Computed values

With DD-PBE0, we obtain for an O vacancy holding one H in amorphous In-Y oxide (In:Y = 5:1) (mean over sites) (remark: a learned potential made the glass; not checked against measurements; in r2SCAN it would probably ionise first at some sites) a lowest single-hop barrier (charge +1, from H on metal to a hydroxyl) of 1.17 eV and a lowest single-hop barrier (charge +1, H moves among the metals) of 1.33 eV.

With transition-state theory with Eckart tunneling on ωB97M-V//ωB97X-D3(BJ), we obtain for the gas-phase reaction Ti(CH₃)Cl₃ + CH₃OH → Ti(CH₃O)Cl₃ + CH₄ (remark: this method missed its lab check on rates) a log10 of the reaction probability per collision (100 °C, high-pressure limit) of -10.8, a log10 of the reaction probability per collision (200 °C, high-pressure limit) of -9.8, a log10 of the reaction probability per collision (300 °C, high-pressure limit) of -9.0 and a log10 of the reaction probability per collision (400 °C, high-pressure limit) of -8.5.

Calculations on one impact of a neutral 50 eV Ne atom on bare Si(100), with buckled dimers (p(2×2)) (incident along the normal, on a line that passes 1.79 Å from Si at the top and 0.84 Å from Si 1.4 Å below the top, slab at 0 K, depths below the host's highest atom, negative above it) with r²SCAN molecular dynamics (remark: one trajectory, not a mean) yield a distance from the projectile to its nearest atom (at 0.6 fs) of 3.30 Å, a distance from the projectile to its nearest atom (at 3.6 fs) of 2.77 Å, a distance from the projectile to its nearest atom (at 6.6 fs) of 2.32 Å, a distance from the projectile to its nearest atom (at 9.6 fs) of 1.99 Å, a distance from the projectile to its nearest atom (at 12.6 fs) of 1.83 Å and a distance from the projectile to its nearest atom (at 15.8 fs) of 1.35 Å.

Calculations on the dissociation of adsorbed SiH₂Cl₂ into adsorbed SiH₂Cl and Cl on CO-precovered Co/Si-terminated CoSi(100) (3.4 CO/nm²) (supercell area of 1.17 nm²) with RPBE//rev-vdW-DF2 (remark: not checked against measurements) yield a reaction energy (each species adsorbed separately) of -0.11 eV.

With rev-vdW-DF2, we obtain for an ordered monolayer of the thiol C12H10S (R-SH → RS* + H*, R = biphenyl-4-yl, H* on a surface anion) on bare rutile SnO2(110) (remark: this kind of calculation missed its lab check; sensitive to the slab's thickness) a packing density with the lowest energy per molecule (out of 2.33, 3.11 and 4.66) of 2.33 molecules/nm².

With binary-encounter-Bethe (BEB) theory on G0W0 levels//ωB97X-D3(BJ), we obtain for gaseous SbH2(OMe) (name: dihydrido(methoxo)antimony) (remark: not checked against measurements) an electron energy at the peak of the ionization cross section of 68 eV.

With HSE06+D3(BJ), we obtain for the sulfur-vacancy–nitrogen complex near the interface of amorphous-Al₂O₃-capped monolayer MoS₂ (within 1L MoS₂, 1.5 Å away from interface no. 1) (remark: one site in one model; this method missed its lab check) a transition level above valence band of monolayer MoS2 (+1/0) of 0.23 eV and a transition level above valence band of monolayer MoS2 (0/-1) of 0.87 eV.

With r2SCAN, we obtain for C_Si substitutional defect at the coincidence-site interface of tetragonal-phase MoSi₂(110) and N-terminated WC-structured TaN(0001) (1 solute per 0.71 nm², 4:9 surface unit cell match, twist angle 0.1°, TaN strain 2.8% and 2.5%) (remark: this method missed its lab check; an idealized interface, with no sites tried inside the TaN; the fracture surfaces are metastable; the host has moments that may be an artifact) a Rice-Wang change in the work of separation per solute atom (negative if embrittling) (solute on the TaN fracture surface) of 1.32 eV and a change in the work of separation per area (solute on the TaN fracture surface) of 0.30 J/m².

Calculations on the surface reaction SiCl₄* → SiCl₃* + Cl* over Si-terminated NbSi₂(101̄2) with a preadsorbed Cl density of 9.1 per nm² (supercell area of 1.53 nm²) with harmonic transition-state theory on r²SCAN+rVV10//rev-vdW-DF2 (remark: the same calculation in rev-vdW-DF2 missed its lab check on clean surfaces' barriers; the surface itself rearranges; the layer rearranges into a lower form than its reference; the layer has a lower arrangement that the search missed; the barrier may be too high, as the path starts above the reactants' lowest state; counts from the reactant's rearranged layer; the top may be too high, as its layer is in a higher form than the reactant's; the search may have missed a lower arrangement of the layer; may include a further rebuilding of the surface; the barrier may be too low, as DFT didn't follow the whole path; may be too fast, as any rise to the separated fragments isn't counted) yield a log10 of the forward rate constant in s⁻¹ (200 °C) of -11.9, a log10 of the forward rate constant in s⁻¹ (300 °C) of -7.6 and a log10 of the forward rate constant in s⁻¹ (400 °C) of -4.5.

Calculations on the elementary step Al(CH₃)₂Cl* + * → Al(CH₃)Cl* + CH₃* on Al-terminated NiAl(100) with r²SCAN+rVV10//rev-vdW-DF2 (remark: the same calculation in rev-vdW-DF2 missed its lab check; it probably has a faster way to split) yield an activation barrier from the adsorbed reactant of 0.02 eV and an energy of the transition state relative to the gas-phase reactant of -2.14 eV.

With binary-encounter-Bethe (BEB) theory on G0W0 levels//ωB97X-D3(BJ), we obtain for gaseous IrCp(CO) (name: carbonyl(cyclopentadienyl)iridium) (remark: not checked against measurements; a ground state's spin is unsure) a total electron-impact ionization cross section at 8 eV of 0.166 Å², a total electron-impact ionization cross section at 10 eV of 1.15 Å², a total electron-impact ionization cross section at 12 eV of 2.66 Å², a total electron-impact ionization cross section at 15 eV of 5.04 Å², a total electron-impact ionization cross section at 20 eV of 9.60 Å² and a total electron-impact ionization cross section at 30 eV of 16.1 Å².

With dielectric-dependent r²SCAN hybrid on r²SCAN geometries, we obtain for O_C at the Si-core 90° Shockley partial in the basal plane of carborundum (P6₃mc, hexagonal) (4H polytype, Burgers vector 1/3⟨1-100⟩, line along ⟨11-20⟩, glide plane (0001), core structure: glide set, with the single-period reconstruction, one defect per 12.3 Å of line) (remark: the same calculation in r2SCAN missed its lab check in Si; the clean core has a lower form, which was corrected for) a binding energy to the dislocation (positive if they attract, Fermi level at mid-gap, charge +1 at the core and +2 in the bulk) of 1.17 eV.

Calculations on a free-standing 0.79 nm thick (0001) film of Co (P63/mmc) (4 atomic layers, with 9.6 F atoms/nm² adsorbed in an ordered layer on the top face) with RPBE on rescaled PBEsol geometries (remark: a lower magnetic state may have been missed) yield a largest atomic magnetic moment of 1.97 μB, a lowest atomic magnetic moment (negative if opposed to the largest) of 0.13 μB and a net sum of the atomic magnetic moments (per 9-atom cell) of 14.34 μB.

With r²SCAN+rVV10, we obtain for the band of the bend of CH bonded to two C and Ru (the 6th highest in wavenumber of 6 such; 3 modes per cell) at the reacting site after the step Ru(EtCp)2 → C14H17Ru* + H* (Ru(EtCp)2 dissociates at a C-H bond of an ethyl's CH3) on (2×2)-O/Ir(111), 0.25 ML in fcc hollow sites (1.0 nm² surface cell) (remark: such values missed their lab check in r2SCAN+rVV10; the product may have lower forms) a harmonic wavenumber of the band's lowest mode of 811 cm-1 and a harmonic wavenumber of the band's highest mode of 826 cm-1.

Calculations on the reaction Co* + 2 F* + Hacac(g) → Co vacancy + CoF(acac)(g) + HF(g) at a top Co atom (originally bonded to 5 F) on CoF2(110) (1.25 nm² cell) with rev-vdW-DF2//r²SCAN+rVV10 (remark: r2SCAN+rVV10 missed its lab check on which materials etch; its electronic state is in doubt) yield an overall reaction energy per atom removed of 2.47 eV.

Calculations on a short-circuited metal-insulator-metal stack (metal: Mo(110), insulator: wurtzite Al₀.₆₇Sc₀.₃₃N(0001)) (8 cation planes thick, ordered alloy with zigzag chains of the rarer cation, at -1% biaxial strain, bcc Mo strained to fit the film, abrupt single-domain model) with PBEsol with a finer k-mesh on r²SCAN+rVV10 geometries (remark: the same calculation in HSE06 missed its lab check; the electrode is strained by up to 5.3%) yield an electron barrier (interface that the polarization points away from) of 0.79 eV, an electron barrier (interface that the polarization points toward) of 0.72 eV, a hole barrier (interface that the polarization points away from) of 2.04 eV and a hole barrier (interface that the polarization points toward) of 2.11 eV.

Calculations on a cluster of 5 Co atoms on the bare monoclinic WO₃(001) surface (lowest-energy structure lying parallel to the surface) with r²SCAN+rVV10 (remark: an atom lies within the surface; the flat form isn't level) yield a shortest Co-Co distance within the cluster of 2.19 Å, a shortest distance to a surface O atom of 1.84 Å, a net Bader charge on the cluster of 2.49 e, a net Hirshfeld spin moment on the cluster of 9.8 μB and an adhesion energy against the free cluster frozen in this shape (positive if bound) of 8.62 eV.

With r²SCAN+rVV10 on r²SCAN geometries, we obtain for an extra Ag atom in hydrogenated amorphous silicon carbide (SiC:H) with 42% H (charge +1, mean over cells) (remark: not checked against measurements; the glass is a bond-switching model) a barrier to migrate 10 Å from its lowest site of 0.79 eV.

Calculations on substitutional nickel in aluminium (Fm3̄m, cubic) with RPBE on r²SCAN geometries (remark: not checked against measurements) yield a solution energy (against bulk Ni) of -0.88 eV.

With RPBE//rev-vdW-DF2, we obtain for iodine loss from adsorbed SiBr₃I (SiBr₃I* → SiBr₃* + I*) on the Mo/Si-terminated (110) slab of tetragonal MoSi₂ (remark: not checked against measurements) a reaction energy (each species adsorbed separately) of -0.61 eV.

Calculations on the reaction Ga(CF3COO)3* → Ga vacancy + Ga(CF3COO)3(g) at a top Ga atom (originally bonded to 3 F and 2 O) on F-terminated β-Ga₂O₃(010) (11.6 F/nm²) (1.37 nm² supercell) with HSE06-D3(BJ)//r²SCAN+rVV10 (remark: not checked against measurements; a state may be metastable; the surface is metastable, as it has a lower form) yield a desorption energy of the etch product of 4.87 eV.

Calculations on a zirconium substitutional on magnesium in B1 magnesium monoxide (1 × 10²⁰ cm⁻³ defects in the +1 charge state, 1 unpaired electron each, excluding scattering by free carriers) with PBEsol (partly with r²SCAN force constants) + T-matrix and Boltzmann transport (remark: the same calculation in r2SCAN missed its lab check on dopants that give free carriers; the defect's scattering is probably a little low; leaves out scattering by the defect's spin or reorientation; sensitive to a small gap between the defect's levels) yield a mean phonon-defect scattering rate (2 THz) of 1.2 ns⁻¹, a mean phonon-defect scattering rate (3 THz) of 7.1 ns⁻¹, a mean phonon-defect scattering rate (4 THz) of 40 ns⁻¹, a mean phonon-defect scattering rate (6 THz) of 170 ns⁻¹, a mean phonon-defect scattering rate (8 THz) of 90 ns⁻¹ and a mean phonon-defect scattering rate (12 THz) of 170 ns⁻¹.

Calculations on a titanium substitutional on tantalum in Ta₄N₅ (I4/m, tetragonal) (chemical-potential range limited by precipitation of the pure elements or by vacancies forming spontaneously, without other compounds as competing phases) with PBEsol on r²SCAN geometries (remark: not checked against measurements) yield a solution energy (Ta-rich, Ti from bulk Ti) of -1.26 eV and a solution energy (N-rich, Ti from bulk Ti) of -4.10 eV.

With RPBE ΔSCF on r²SCAN+rVV10 geometries, we obtain for an O atom (bonded to C, and to W of the surface; one of 2 alike) of intact adsorbed tricarbonyl(1,3-cyclohexadiene)ruthenium on bare W(110) (coverage 0.88 per nm²) (remark: not checked against measurements; partly dissociated, with a bond stretched by over 18%) a core-level O 1s binding-energy shift (relative to O bonded to C in gaseous Ru(chd)(CO)3, after adding the adsorbate-free surface's work function) of -3.53 eV.